K2ErYTe4 (potassium erbium yttrium telluride) (P2/m)
functional: r2SCAN+rVV10
formation energy from the elements: -1.7 eV atom⁻¹

As5La8Si (I-4)
functional: r2SCAN+rVV10
formation energy from the elements: -1.4 eV atom⁻¹

Ba3YMo2O9 (barium yttrium molybdenum oxide) (C2/m)
functional: r2SCAN+U
formation energy from the elements: -2.9 eV atom⁻¹

Y3FeC3 (yttrium iron carbide) (Cmcm)
functional: r²SCAN
formation energy from the elements: -0.3 eV atom⁻¹

BrINb2S2 (Imm2)
functional: r2SCAN+rVV10
formation energy from the elements: -1.1 eV atom⁻¹

Y2Rh2Si (yttrium rhodium silicide) (C2/c)
functional: r²SCAN
formation energy from the elements: -1.0 eV atom⁻¹

Ba3Ca2As4 (barium calcium arsenide) (C2/m)
functional: r2SCAN+rVV10
formation energy from the elements: -1.3 eV atom⁻¹

As2Ca2NRu2 (C2/m)
functional: r²SCAN
formation energy from the elements: -0.8 eV atom⁻¹

K2NaTiF6 (potassium sodium titanium fluoride) (Immm)
functional: r2SCAN+U
formation energy from the elements: -3.4 eV atom⁻¹

Cl2I4NbRb2 (C2/m)
functional: r2SCAN+rVV10
formation energy from the elements: -1.4 eV atom⁻¹

SrMg3Cl8 (strontium magnesium chloride) (R-3m)
functional: r2SCAN+rVV10
formation energy from the elements: -2.4 eV atom⁻¹

Ba2CFe2Si2 (C2/m)
functional: r²SCAN
formation energy from the elements: -0.2 eV atom⁻¹

Ba2Ni9B6 (barium nickel boride) (R-3c)
functional: r²SCAN
formation energy from the elements: -0.3 eV atom⁻¹

Fe4Pd5Cu intermetallic (P4/mmm)
functional: r²SCAN
formation energy from the elements: -0.1 eV atom⁻¹

CuInTiTe3 (copper indium titanium telluride) (Cmcm)
functional: r2SCAN+rVV10
formation energy from the elements: -0.5 eV atom⁻¹

CsO4PrSi (P2_1/m)
functional: r²SCAN
formation energy from the elements: -3.1 eV atom⁻¹

F6INa (R-3)
functional: r²SCAN
formation energy from the elements: -2.0 eV atom⁻¹

La4MgRu2 (P1)
functional: r²SCAN
formation energy from the elements: -0.2 eV atom⁻¹

La4NiZn3 (P4/mmm)
functional: r²SCAN
formation energy from the elements: -0.3 eV atom⁻¹

CaLaRh2Ga4 intermetallic (Amm2)
functional: r²SCAN
formation energy from the elements: -0.8 eV atom⁻¹

PbGe2Cl6 (C2/c)
functional: r2SCAN+rVV10
formation energy from the elements: -1.1 eV atom⁻¹

LaNiF7 (lanthanum nickel fluoride) (P2_1/c)
functional: r2SCAN+U
formation energy from the elements: -2.9 eV atom⁻¹

NiV2Te4 (nickel vanadium telluride) (C2/m)
functional: r²SCAN
formation energy from the elements: -0.4 eV atom⁻¹

Li3RhO4 (lithium rhodium oxide) (C2/m)
functional: r²SCAN
formation energy from the elements: -1.6 eV atom⁻¹